DFT results

| formula | space group | functional | remark | K/μ | longitudinal speed of sound [km s⁻¹] | transverse speed of sound [km s⁻¹] | average acoustic velocity [km s⁻¹] | Debye characteristic temperature [K] | lower limit of lattice thermal conductivity [W/m-K] |
|---|---|---|---|---|---|---|---|---|---|
| Ca-La-Pt compound Ca3La3Pt4 | #38 | DFT-r2SCAN | metallic, and in good metals electrons carry most of the heat | 3.24 | 3.31 | 1.55 | 1.74 | 175 | 0.40 |